Simulation summary

DFT (r2SCAN) run on Zn3Ag2La (#63) finished: lightness (L*) = 84, CIE a* = -3, colour coordinate b* = 7, CIE 1976 a,b chroma = 8
DFT (r2SCAN) run on Ir4NiMn3 (#47) finished: lightness (L*) = 84, CIE a* = -1, colour coordinate b* = -3, CIE 1976 a,b chroma = 3
DFT (r2SCAN) run on IrBiBa2O6 (#225) finished: lightness (L*) = 58, CIE a* = -3, colour coordinate b* = -7, CIE 1976 a,b chroma = 8
DFT (r2SCAN) run on Al2Au3Y (#65) finished: lightness (L*) = 75, CIE a* = 4, colour coordinate b* = -2, CIE 1976 a,b chroma = 5
DFT (r2SCAN) run on Pt2AgB2 (I4/mmm) finished: lightness (L*) = 77, CIE a* = -4, colour coordinate b* = -1, CIE 1976 a,b chroma = 4
DFT (r2SCAN) run on In2NbTi3N2 (#156) finished: lightness (L*) = 78, CIE a* = 0.00, colour coordinate b* = 3, CIE 1976 a,b chroma = 3
DFT (r2SCAN) run on Al15Ni3Ge4 (#229) finished: lightness (L*) = 84, CIE a* = 1, colour coordinate b* = 0.00, CIE 1976 a,b chroma = 1
r2SCAN+rVV10 run on RhPdTe4 (#10) finished: lightness (L*) = 84, CIE a* = -1, colour coordinate b* = 1, CIE 1976 a,b chroma = 2
DFT (r2SCAN) run on Pd5Sc6Sb (#65) finished: lightness (L*) = 68, CIE a* = 7, colour coordinate b* = 13, CIE 1976 a,b chroma = 15
DFT (r2SCAN) run on AgNdAs2 (#129) finished: lightness (L*) = 72, CIE a* = 2, colour coordinate b* = 5, CIE 1976 a,b chroma = 5
r2SCAN+rVV10 run on La2AsS (#166) finished: lightness (L*) = 56, CIE a* = -9, colour coordinate b* = -6, CIE 1976 a,b chroma = 11
DFT (r2SCAN) run on Sn2In3PtY3 (#189) finished: lightness (L*) = 78, CIE a* = -1, colour coordinate b* = 1, CIE 1976 a,b chroma = 1